First-principles data

amorphous SiO2 with 4.1 OH per nm², band of the O-H stretch of hydrogen-bonded OH bonded to Si (the higher in wavenumber of 2 such; one mode per cell) at the reacting site before the step O-H* + Hf(NEtMe)4 → O-Hf(NEtMe)3* + HNEtMe, 1.5 nm² cell / rev-vdW-DF2 (remark: such values missed their lab check in r2SCAN+rVV10; one small patch, and a learned potential made the glass) / harmonic wavenumber 3445 cm⁻¹